Simulation summary

We ran r2SCAN on Rh3Ca2As (R-3m, #166) (biaxially strained by -1% in the (0001) plane) (remark: without LO-TO splitting) and found that its ω_max(Γ) is 276 cm-1.